Relaxed structures from a DFT study of these cases:
- tetrakis(dimethylamido)hafnium adsorbed on a full inhibitor layer of (dimethylamino)dimethyl(octyl)silane (bound by SiMe2(nOct)(NMe2) → SiC11H26N* + CH3*; 1.3 per nm²) on bare W(110)
- the reaction Hf(NMe2)4 → C8H23HfN4* + H* (by C-H scission; Hf(NMe2)4 = tetrakis(dimethylamido)hafnium) at a full inhibitor layer of (dimethylamino)dimethyl(octyl)silane (bound by SiMe2(nOct)(NMe2) → SiC11H26N* + CH3*; 1.3 per nm²) on bare W(110)
- the reaction Hf(NMe2)4 → Hf(NMe2)3* + NMe2* (Hf(NMe2)4 = tetrakis(dimethylamido)hafnium) at a full inhibitor layer of (dimethylamino)dimethyl(octyl)silane (bound by SiMe2(nOct)(NMe2) → SiC11H26N* + CH3*; 1.3 per nm²) on bare W(110)
- the reaction [C11H26NSi]* + Hf(NMe2)4 → NMe2* + [C11H26NSi]Hf(NMe2)3* (Hf(NMe2)4 = tetrakis(dimethylamido)hafnium) at a full inhibitor layer of (dimethylamino)dimethyl(octyl)silane (bound by SiMe2(nOct)(NMe2) → SiC11H26N* + CH3*; 1.3 per nm²) on bare W(110)
- tetrakis(dimethylamido)hafnium adsorbed on a full inhibitor layer of (dimethylamino)dimethyl(octyl)silane (bound by SiMe2(nOct)(NMe2) → SiC11H26N* + CH3*; 1.3 per nm²), less one molecule per cell, on bare W(110)
- the reaction Hf(NMe2)4 → C8H23HfN4* + H* (by C-H scission; Hf(NMe2)4 = tetrakis(dimethylamido)hafnium) at a full inhibitor layer of (dimethylamino)dimethyl(octyl)silane (bound by SiMe2(nOct)(NMe2) → SiC11H26N* + CH3*; 1.3 per nm²), less one molecule per cell, on bare W(110)

They can include metastable forms and reference structures, such as a clean host or a free molecule. Learned potentials proposed many of the starting structures, and made any amorphous part.

A slab (C20H53HfN5SiW84), relaxed in r2SCAN+rVV10 with the first 42 atoms held:
164
Lattice="12.9382 0 0 -5.9863 11.47 0 0 0 27.5" pbc="T T F"
W 3.862 0.273 6
W 11.586 0.819 6
W 6.373 1.365 6
W 1.159 1.912 6
W 8.883 2.458 6
W 3.669 3.004 6
W -1.545 3.55 6
W 6.179 4.096 6
W 0.965 4.643 6
W 8.69 5.189 6
W 3.476 5.735 6
W -1.738 6.281 6
W 5.986 6.827 6
W 0.772 7.374 6
W 8.497 7.92 6
W 3.283 8.466 6
W -1.931 9.012 6
W 5.793 9.558 6
W 0.579 10.104 6
W -4.635 10.651 6
W 3.09 11.197 6
W 0 0 8.235
W 7.724 0.546 8.235
W 2.51 1.092 8.235
W 10.235 1.639 8.235
W 5.021 2.185 8.235
W -0.193 2.731 8.235
W 7.531 3.277 8.235
W 2.317 3.823 8.235
W 10.042 4.37 8.235
W 4.828 4.916 8.235
W -0.386 5.462 8.235
W 7.338 6.008 8.235
W 2.124 6.554 8.235
W -3.09 7.101 8.235
W 4.635 7.647 8.235
W -0.579 8.193 8.235
W 7.145 8.739 8.235
W 1.931 9.285 8.235
W -3.283 9.832 8.235
W 4.441 10.378 8.235
W -0.772 10.924 8.235
W 3.861 0.277 10.481
W 11.59 0.822 10.474
W 6.374 1.362 10.48
W 1.159 1.917 10.468
W 8.891 2.457 10.475
W 3.667 3.006 10.474
W -1.533 3.563 10.49
W 6.184 4.099 10.467
W 0.961 4.638 10.481
W 8.68 5.188 10.455
W 3.476 5.743 10.469
W -1.744 6.276 10.472
W 5.983 6.829 10.472
W 0.762 7.364 10.483
W 8.498 7.917 10.468
W 3.279 8.468 10.472
W -1.926 9.022 10.471
W 5.789 9.555 10.47
W 0.587 10.109 10.47
W -4.632 10.654 10.472
W 3.09 11.196 10.476
W 2.546 1.097 12.649
W 10.229 1.637 12.632
W 5.052 2.229 12.634
W 7.542 3.283 12.636
W 2.357 3.819 12.616
W 4.845 4.926 12.631
W 7.36 6.001 12.63
W 2.153 6.564 12.615
W -3.083 7.111 12.616
W 4.641 7.65 12.64
W -0.588 8.212 12.607
W 7.141 8.73 12.635
W -3.298 9.812 12.638
W 4.432 10.369 12.626
W 6.945 11.437 12.61
W 7.705 0.553 12.657
W -0.149 2.716 12.693
W 10.037 4.361 12.658
W 1.914 9.294 12.659
W -0.785 10.955 12.678
W -0.38 5.49 12.781
C -2.548 11.075 14.357
H 2.964 0.546 14.748
H 0.353 2.149 14.699
Si -1.443 4.063 14.813
H -1.499 11.113 14.769
H -3.046 10.252 14.915
N -0.349 5.554 15.044
H -5.915 11.421 15.009
H 7.722 0.595 15.059
H 1.603 9.426 15.061
H 10.841 1.217 15.299
H 1.495 4.546 15.306
H -2.052 6.789 15.301
C -0.404 2.575 15.417
H -0.497 7.637 15.383
H 7.203 9.055 15.394
H 1.568 6.301 15.504
H 7.396 6.591 15.549
H 4.969 10.193 15.579
C 0.957 5.408 15.701
C -1.023 6.71 15.655
H 5.168 7.665 15.739
H 5.088 2.191 15.801
C 11.715 1.394 15.948
H 3.326 2.283 15.897
H 5.381 5.134 15.883
C 12.529 0.113 16.002
H 9.494 5.046 15.998
C 7.763 0.465 16.17
H 0.265 2.957 16.199
H 9.577 3.298 16.18
C 10.174 4.211 16.169
C 1.676 9.546 16.173
C 5.759 10.327 16.336
H 8.83 0.43 16.437
C 6.65 9.095 16.35
H 2.748 9.508 16.412
C 4.249 2.267 16.501
C 6.856 6.582 16.509
C 5.916 7.779 16.539
H 7.331 1.384 16.59
H 6.815 4.407 16.601
H 1.176 8.679 16.611
N 1.063 10.766 16.603
H 0.438 0.232 16.691
C 6.132 5.257 16.671
H -1.026 6.619 16.749
H 0.836 5.302 16.789
H 11.316 1.63 16.941
H 4.318 3.244 17
H 10.656 4.33 17.147
H 7.417 9.205 17.127
H -3.149 9.978 17.221
H 7.622 6.696 17.287
H -2.874 8.234 17.303
H 5.25 10.441 17.303
N 4.258 1.18 17.45
H 5.356 7.791 17.484
H 5.619 5.204 17.636
H 2.169 1.17 17.814
C -2.795 9.173 17.872
Hf -0.432 11.163 17.933
N -1.442 9.434 18.318
C 3.126 1.251 18.354
H -3.498 9.095 18.718
H -0.976 7.429 18.822
H 3.107 2.196 18.917
H 3.151 0.433 19.086
H 2.172 10.386 19.223
C -0.983 8.438 19.262
N 6.557 0.219 19.627
H 0.035 8.66 19.596
C 1.843 11.097 19.986
H 8.616 0.391 20.086
H -1.623 8.394 20.157
H 5.184 1.654 20.308
C 6.14 1.21 20.595
H 6.872 2.028 20.678
H 1.79 10.56 20.946
H 6.023 0.776 21.6

A slab (C20H53HfN5SiW84), relaxed in r2SCAN+rVV10 with the first 42 atoms held:
164
Lattice="12.9382 0 0 -5.9863 11.47 0 0 0 27.5" pbc="T T F"
W 3.862 0.273 6
W 11.586 0.819 6
W 6.373 1.365 6
W 1.159 1.912 6
W 8.883 2.458 6
W 3.669 3.004 6
W -1.545 3.55 6
W 6.179 4.096 6
W 0.965 4.643 6
W 8.69 5.189 6
W 3.476 5.735 6
W -1.738 6.281 6
W 5.986 6.827 6
W 0.772 7.374 6
W 8.497 7.92 6
W 3.283 8.466 6
W -1.931 9.012 6
W 5.793 9.558 6
W 0.579 10.104 6
W -4.635 10.651 6
W 3.09 11.197 6
W 0 0 8.235
W 7.724 0.546 8.235
W 2.51 1.092 8.235
W 10.235 1.639 8.235
W 5.021 2.185 8.235
W -0.193 2.731 8.235
W 7.531 3.277 8.235
W 2.317 3.823 8.235
W 10.042 4.37 8.235
W 4.828 4.916 8.235
W -0.386 5.462 8.235
W 7.338 6.008 8.235
W 2.124 6.554 8.235
W -3.09 7.101 8.235
W 4.635 7.647 8.235
W -0.579 8.193 8.235
W 7.145 8.739 8.235
W 1.931 9.285 8.235
W -3.283 9.832 8.235
W 4.441 10.378 8.235
W -0.772 10.924 8.235
W 3.861 0.279 10.481
W 11.589 0.822 10.476
W 6.374 1.361 10.479
W 1.156 1.917 10.466
W 8.892 2.458 10.472
W 3.665 3.007 10.474
W -1.532 3.563 10.491
W 6.182 4.096 10.467
W 0.963 4.637 10.485
W 8.681 5.189 10.455
W 3.478 5.744 10.467
W -1.743 6.277 10.474
W 5.986 6.828 10.471
W 0.761 7.362 10.484
W 8.499 7.916 10.47
W 3.28 8.469 10.471
W -1.927 9.022 10.473
W 5.79 9.554 10.471
W 0.586 10.106 10.465
W -4.633 10.653 10.472
W 3.088 11.197 10.475
W 7.709 0.547 12.64
W 2.539 1.097 12.638
W 10.223 1.635 12.635
W 7.553 3.28 12.624
W 2.349 3.828 12.615
W 4.842 4.94 12.621
W 7.361 5.999 12.634
W 2.151 6.571 12.619
W -3.079 7.11 12.62
W 4.638 7.654 12.644
W -0.584 8.211 12.615
W 7.138 8.727 12.639
W 1.915 9.297 12.646
W -3.296 9.813 12.64
W 4.427 10.367 12.633
W 6.939 11.432 12.614
W 5.049 2.233 12.663
W -0.152 2.714 12.698
W 10.038 4.361 12.658
W -0.777 10.943 12.674
W -0.382 5.494 12.79
C -2.551 11.093 14.345
H 2.963 0.58 14.707
H 0.385 2.133 14.67
H 4.784 2.099 14.756
Si -1.426 4.039 14.805
H -1.502 11.151 14.754
H -3.049 10.298 14.938
H -5.891 11.38 14.998
N -0.358 5.543 15.062
H 10.895 1.185 15.35
H 1.51 4.574 15.308
H -2.077 6.759 15.328
C -0.363 2.563 15.398
H -0.524 7.611 15.445
H 8.325 0.506 15.528
H 1.537 6.327 15.543
H 7.157 8.934 15.451
H 1.586 9.508 15.547
H 6.324 2.214 15.659
C 5.257 2.424 15.75
C 0.95 5.415 15.719
C -1.051 6.678 15.691
H 5.104 3.51 15.775
H 5.021 10.185 15.759
H 7.148 6.337 15.884
C 12.617 0.107 16.013
C 11.788 1.38 15.966
H 9.483 4.966 15.99
H 2.663 2.09 16.134
H 9.596 3.216 16.133
C 10.176 4.141 16.149
H 0.322 2.964 16.156
H 5.14 7.669 16.21
C 5.867 10.339 16.445
C 6.733 9.09 16.459
H 0.567 0.256 16.643
C 8.228 0.446 16.628
C 1.557 9.615 16.647
N 4.635 1.728 16.82
H 0.829 5.281 16.803
H -1.064 6.559 16.783
H -1.553 9.725 16.761
C 6.863 6.592 16.914
C 5.988 7.838 16.89
H 9.218 0.185 17.029
H 7.991 1.457 16.992
H 11.421 1.625 16.969
C 3.277 2.178 17.045
H 0.814 8.912 17.032
H 2.544 9.312 17.024
N 1.23 10.964 17.04
H 10.646 4.244 17.135
H 5.198 5.224 17.087
H 7.594 9.248 17.122
H 3.247 3.239 17.343
H 7.798 6.809 17.446
H 5.434 10.5 17.442
H 6.751 4.492 17.504
H -3.175 9.689 17.466
C 6.162 5.41 17.568
C -2.105 9.584 17.702
H 2.797 1.586 17.829
H 5.557 8.001 17.887
Hf 5.676 0.383 18.006
H -1.935 8.544 18.019
H 5.966 5.612 18.625
N -1.667 10.532 18.708
H 8.364 0.697 19.61
N 6.404 1.438 19.577
H 4.555 2.426 19.771
H -3.426 10.484 19.876
H 8.228 2.423 20.001
C -2.337 10.352 19.972
C 7.745 1.44 20.117
H 5.961 3.44 20.114
C 5.555 2.422 20.218
H -2.169 9.346 20.383
H -1.971 11.078 20.701
H 7.748 1.202 21.191
H 5.436 2.22 21.292

A slab (C20H53HfN5SiW84), relaxed in r2SCAN+rVV10 with the first 42 atoms held:
164
Lattice="12.9382 0 0 -5.9863 11.47 0 0 0 27.5" pbc="T T F"
W 3.862 0.273 6
W 11.586 0.819 6
W 6.373 1.365 6
W 1.159 1.912 6
W 8.883 2.458 6
W 3.669 3.004 6
W -1.545 3.55 6
W 6.179 4.096 6
W 0.965 4.643 6
W 8.69 5.189 6
W 3.476 5.735 6
W -1.738 6.281 6
W 5.986 6.827 6
W 0.772 7.374 6
W 8.497 7.92 6
W 3.283 8.466 6
W -1.931 9.012 6
W 5.793 9.558 6
W 0.579 10.104 6
W -4.635 10.651 6
W 3.09 11.197 6
W 0 0 8.235
W 7.724 0.546 8.235
W 2.51 1.092 8.235
W 10.235 1.639 8.235
W 5.021 2.185 8.235
W -0.193 2.731 8.235
W 7.531 3.277 8.235
W 2.317 3.823 8.235
W 10.042 4.37 8.235
W 4.828 4.916 8.235
W -0.386 5.462 8.235
W 7.338 6.008 8.235
W 2.124 6.554 8.235
W -3.09 7.101 8.235
W 4.635 7.647 8.235
W -0.579 8.193 8.235
W 7.145 8.739 8.235
W 1.931 9.285 8.235
W -3.283 9.832 8.235
W 4.441 10.378 8.235
W -0.772 10.924 8.235
W 3.86 0.272 10.479
W 11.588 0.829 10.477
W 6.36 1.366 10.469
W 1.158 1.918 10.464
W 8.881 2.441 10.485
W 3.664 3.009 10.47
W -1.536 3.562 10.493
W 6.187 4.099 10.466
W 0.962 4.636 10.482
W 8.688 5.187 10.456
W 3.48 5.744 10.466
W -1.74 6.277 10.473
W 5.986 6.829 10.473
W 0.765 7.367 10.483
W 8.5 7.915 10.468
W 3.281 8.468 10.463
W -1.925 9.02 10.467
W 5.791 9.555 10.47
W 0.591 10.123 10.484
W -4.635 10.652 10.469
W 3.086 11.191 10.476
W 2.534 1.091 12.639
W 10.238 1.639 12.635
W 5.042 2.257 12.635
W 7.554 3.309 12.622
W 2.356 3.821 12.611
W 4.849 4.936 12.625
W 7.368 6.007 12.637
W 2.159 6.556 12.61
W -3.078 7.11 12.616
W 4.653 7.648 12.635
W -0.585 8.217 12.604
W 7.149 8.726 12.641
W -3.297 9.812 12.634
W 4.439 10.365 12.602
W 6.945 11.432 12.61
W -0.141 2.717 12.709
W 10.041 4.37 12.658
W 1.924 9.288 12.664
W -0.806 10.947 12.684
W 7.725 0.557 12.804
W -0.377 5.493 12.783
H 5.952 0.839 13.735
C -2.605 11.048 14.382
H 0.494 2.156 14.634
H 2.907 0.542 14.722
H 1.541 9.383 14.74
Si -1.357 4.021 14.793
H -1.576 11.086 14.82
H -3.138 10.256 14.949
C 8.09 0.734 15.046
H -5.716 11.437 14.994
N -0.349 5.566 15.054
H 9.172 0.821 15.247
H 3.992 2.284 15.308
H 1.56 4.681 15.307
H -2.108 6.727 15.286
H 7.662 1.705 15.353
C -0.23 2.592 15.386
H 7.494 9.097 15.404
H 11.064 1.188 15.482
H 1.51 6.433 15.516
H -0.584 7.624 15.45
H 5.679 2.711 15.641
H 7.795 6.658 15.622
H 3.101 9.785 15.558
C 0.963 5.499 15.709
C -1.09 6.673 15.675
C 2.012 9.854 15.68
H 5.276 10.192 15.835
H 9.507 4.881 15.937
H 5.797 5.224 15.935
N 1.536 11.165 15.895
C 12.84 0.149 16.031
C 11.989 1.406 16.03
H 5.541 7.698 15.96
C 4.708 2.528 16.117
H 0.485 3.036 16.088
H 9.685 3.14 16.134
C 10.229 4.086 16.119
C 7.054 9.142 16.417
H 4.375 3.489 16.539
H 1.697 9.171 16.476
C 6.145 10.359 16.488
H 0.815 0.31 16.617
C 7.285 6.626 16.598
H 7.207 4.447 16.653
C 6.541 5.31 16.733
C 6.352 7.825 16.693
H 0.853 5.377 16.797
H -1.129 6.545 16.765
H 2.718 1.07 17.049
H -1.076 9.701 17.022
N 4.786 1.492 17.117
H 11.691 1.66 17.053
H 10.691 4.24 17.103
H 7.903 9.271 17.102
H 8.074 6.707 17.357
Hf 6.5 0.449 17.515
H 5.756 10.488 17.506
H 6.018 5.244 17.691
H 5.875 7.848 17.682
C 3.51 1.311 17.775
H -0.397 8.407 18.018
H 9.368 0.356 18.075
C -0.858 9.404 18.059
H 3.194 2.226 18.301
H 9.814 2.043 18.369
H 3.557 0.501 18.507
N 7.758 1.606 18.607
H -1.824 9.303 18.576
C 9.155 1.229 18.703
N 0.011 10.369 18.704
H 8.083 3.66 18.992
H 6.425 3.09 19.246
C 7.476 2.815 19.35
H 9.44 0.978 19.736
H 0.844 9.024 20.105
C 0.339 10.001 20.06
H 7.693 2.689 20.422
H 1.002 10.747 20.501
H -0.56 9.928 20.689

A slab (C20H53HfN5SiW84), relaxed in r2SCAN+rVV10 with the first 42 atoms held:
164
Lattice="12.9382 0 0 -5.9863 11.47 0 0 0 27.5" pbc="T T F"
W 3.862 0.273 6
W 11.586 0.819 6
W 6.373 1.365 6
W 1.159 1.912 6
W 8.883 2.458 6
W 3.669 3.004 6
W -1.545 3.55 6
W 6.179 4.096 6
W 0.965 4.643 6
W 8.69 5.189 6
W 3.476 5.735 6
W -1.738 6.281 6
W 5.986 6.827 6
W 0.772 7.374 6
W 8.497 7.92 6
W 3.283 8.466 6
W -1.931 9.012 6
W 5.793 9.558 6
W 0.579 10.104 6
W -4.635 10.651 6
W 3.09 11.197 6
W 0 0 8.235
W 7.724 0.546 8.235
W 2.51 1.092 8.235
W 10.235 1.639 8.235
W 5.021 2.185 8.235
W -0.193 2.731 8.235
W 7.531 3.277 8.235
W 2.317 3.823 8.235
W 10.042 4.37 8.235
W 4.828 4.916 8.235
W -0.386 5.462 8.235
W 7.338 6.008 8.235
W 2.124 6.554 8.235
W -3.09 7.101 8.235
W 4.635 7.647 8.235
W -0.579 8.193 8.235
W 7.145 8.739 8.235
W 1.931 9.285 8.235
W -3.283 9.832 8.235
W 4.441 10.378 8.235
W -0.772 10.924 8.235
W 3.875 0.293 10.496
W 11.583 0.818 10.477
W 6.369 1.36 10.494
W 1.155 1.921 10.455
W 8.875 2.445 10.492
W 3.672 3.004 10.486
W -1.537 3.563 10.49
W 6.176 4.077 10.487
W 0.96 4.639 10.473
W 8.69 5.181 10.464
W 3.476 5.743 10.46
W -1.739 6.281 10.47
W 5.985 6.819 10.466
W 0.762 7.367 10.476
W 8.497 7.909 10.461
W 3.283 8.474 10.466
W -1.925 9.027 10.469
W 5.798 9.545 10.452
W 0.594 10.127 10.488
W -4.633 10.656 10.465
W 3.092 11.203 10.481
W 2.529 1.111 12.621
W 10.248 1.671 12.648
W 7.569 3.256 12.64
W 2.326 3.822 12.585
W 4.837 4.964 12.636
W 7.38 6.003 12.613
W 2.145 6.558 12.6
W -3.079 7.118 12.614
W 4.635 7.671 12.622
W -0.611 8.211 12.611
W 7.129 8.724 12.627
W 1.923 9.239 12.626
W -3.328 9.787 12.614
W 4.435 10.363 12.634
W 6.955 11.441 12.588
W -0.169 2.702 12.69
W 10.039 4.374 12.668
W -0.803 11.015 12.734
W 7.748 0.529 12.814
W 5.036 2.252 12.842
W -0.376 5.492 12.764
H 0.122 9.559 13.724
C -2.694 11.066 14.295
C 9.559 0.338 14.39
H 2.736 0.499 14.664
H 4.287 4.829 14.655
H 4.229 10.925 14.666
H -1.66 11.197 14.719
H 0.256 1.975 14.844
Si -1.19 4.1 14.824
H 2.582 9.454 14.842
H -3.15 10.211 14.841
N 8.224 0.094 14.919
H 10.05 1.21 14.878
H 6.096 4.605 14.903
N 4.937 2.838 15.115
N -0.233 5.667 15.055
C 5.108 4.277 15.224
H 1.697 4.826 15.217
H -5.611 11.366 15.194
H 2.83 2.945 15.343
H -1.983 6.831 15.34
H 1.634 6.589 15.354
H -0.454 7.721 15.415
Hf 6.574 1.423 15.526
C 2.171 10.238 15.527
C -0.127 2.7 15.598
C 1.116 5.653 15.622
H 9.597 5.087 15.698
C -0.952 6.781 15.686
H 7.863 9.133 15.688
H 1.157 9.966 15.785
C 3.707 2.541 15.87
H -0.759 9.79 15.883
H 3.564 1.474 16.002
H 0.784 3.167 15.983
H 9.692 3.374 16.035
C 10.28 4.291 15.993
H 5.908 10.724 15.997
H 4.933 4.64 16.247
C 6.951 11.014 16.172
H 11.162 1.554 16.447
H 2.799 10.193 16.428
C 7.743 9.777 16.571
C -0.779 1.902 16.734
H 7.133 4.625 16.716
H 1.086 5.578 16.719
N 5.58 0.169 16.848
H -0.939 6.683 16.781
N 7.56 2.568 16.912
H 3.759 2.997 16.868
H -4.182 10.076 16.873
C -0.877 10.27 16.855
H -2.273 4.512 16.996
H 8.037 7.091 17.146
H -1.946 10.215 17.11
C 0.044 0.69 17.175
H 1.087 0.992 17.341
H 6.108 8.641 17.375
H 8.406 0.707 17.486
C 7.437 3.899 17.466
H -0.932 2.573 17.586
H -0.34 9.665 17.604
C 7.113 8.954 17.686
C 8.345 1.745 17.826
H 9.372 2.126 17.921
H 8.396 4.242 17.873
C 7.939 7.722 18.038
H 12.605 0.339 18.143
C 5.236 0.76 18.137
H 5.566 1.798 18.205
H 4.146 0.743 18.297
H 6.711 3.929 18.296
H -3.981 8.037 18.299
H 6.983 9.566 18.587
H 7.904 1.735 18.834
H 6.341 6.556 18.924
H 5.691 0.201 18.968
C 7.338 6.922 19.184
H 7.951 6.058 19.443
H 7.238 7.54 20.08

A slab (C12H29NSiW84), relaxed in r2SCAN+rVV10 with the first 42 atoms held:
127
Lattice="12.9382 0 0 -5.9863 11.47 0 0 0 25" pbc="T T F"
W 3.862 0.273 6
W 11.586 0.819 6
W 6.373 1.365 6
W 1.159 1.912 6
W 8.883 2.458 6
W 3.669 3.004 6
W -1.545 3.55 6
W 6.179 4.096 6
W 0.965 4.643 6
W 8.69 5.189 6
W 3.476 5.735 6
W -1.738 6.281 6
W 5.986 6.827 6
W 0.772 7.374 6
W 8.497 7.92 6
W 3.283 8.466 6
W -1.931 9.012 6
W 5.793 9.558 6
W 0.579 10.104 6
W -4.635 10.651 6
W 3.09 11.197 6
W 0 0 8.235
W 7.724 0.546 8.235
W 2.51 1.092 8.235
W 10.235 1.639 8.235
W 5.021 2.185 8.235
W -0.193 2.731 8.235
W 7.531 3.277 8.235
W 2.317 3.823 8.235
W 10.042 4.37 8.235
W 4.828 4.916 8.235
W -0.386 5.462 8.235
W 7.338 6.008 8.235
W 2.124 6.554 8.235
W -3.09 7.101 8.235
W 4.635 7.647 8.235
W -0.579 8.193 8.235
W 7.145 8.739 8.235
W 1.931 9.285 8.235
W -3.283 9.832 8.235
W 4.441 10.378 8.235
W -0.772 10.924 8.235
W 3.859 0.28 10.48
W 11.589 0.822 10.475
W 6.373 1.362 10.478
W 1.153 1.916 10.475
W 8.891 2.457 10.476
W 3.663 3.007 10.475
W -1.533 3.563 10.494
W 6.182 4.098 10.468
W 0.961 4.638 10.481
W 8.683 5.186 10.459
W 3.476 5.742 10.469
W -1.743 6.278 10.472
W 5.985 6.825 10.468
W 0.763 7.363 10.483
W 8.5 7.918 10.467
W 3.282 8.467 10.469
W -1.925 9.025 10.473
W 5.793 9.554 10.466
W 0.587 10.108 10.467
W -4.632 10.657 10.474
W 3.091 11.196 10.473
W 7.699 0.55 12.644
W 10.212 1.643 12.63
W 5.053 2.227 12.634
W 7.541 3.279 12.641
W 2.348 3.82 12.617
W 4.845 4.926 12.632
W 7.361 5.995 12.628
W 2.155 6.572 12.615
W -3.077 7.112 12.612
W 4.641 7.651 12.636
W -0.579 8.215 12.612
W 7.15 8.714 12.621
W 1.914 9.298 12.641
W -3.286 9.818 12.637
W 4.417 10.368 12.618
W 6.942 11.441 12.619
W 2.546 1.102 12.657
W -0.17 2.713 12.701
W 10.035 4.365 12.663
W -0.778 10.959 12.685
W -0.376 5.485 12.782
C -2.542 11.084 14.374
H 2.984 0.574 14.745
H 0.143 2.011 14.8
Si -1.401 4.107 14.835
H -1.493 11.128 14.776
H -3.036 10.279 14.955
H -5.638 11.319 14.968
N -0.291 5.584 15.051
H 5.634 10.711 15.101
H 7.602 9.037 15.172
H 1.534 4.531 15.28
H -1.933 6.9 15.309
H -0.332 7.659 15.419
C -0.449 2.602 15.544
H 1.653 6.289 15.457
H 10.72 1.348 15.687
C 1.027 5.412 15.676
C -0.916 6.763 15.674
H 5.235 8.472 15.729
C 6.566 10.849 15.667
H 9.514 5.249 15.827
H 7.112 6.802 15.762
H 9.469 3.511 16.081
C 10.125 4.382 16.074
H 4.77 6.03 16.073
C 7.094 9.475 16.054
H 0.33 2.987 16.212
C 11.579 1.634 16.313
C 6.021 8.49 16.499
C 6.562 7.076 16.674
C 12.272 0.357 16.797
H 0.931 5.319 16.766
H -0.935 6.657 16.766
H 7.88 9.566 16.816
C 5.466 6.049 16.918
H 5.876 5.043 17.027
H 10.547 4.514 17.078
H 11.163 2.162 17.174
H 0.266 0.61 17.318
H 5.538 8.827 17.424
H 7.293 7.057 17.491
H 5.639 11.334 17.531
H 4.894 6.283 17.82
